Calculated properties

formula & system & functional & remark & core-level Ir 4f7/2 binding energy (from the Fermi level, calibrated to one measured line) [eV] & core-level Ir 4f7/2 binding-energy shift (relative to the substrate's own line) [eV] \\
\hline
clean Ir(111) & surface Ir atom (bonded to 9 Ir, and to Cl of the adsorbate; level with the adsorbate-free surface's top heavy atom; one of 6 alike) beside reacted PCl3 (split into ClP (on Ir) and 2 × Cl (on Ir)), areal coverage of 0.98 per square nanometer & RPBE ΔSCF on r2SCAN+rVV10 geometries & its lab check passed, but had no case like this; other products may be lower & 60.50 & -0.30 \\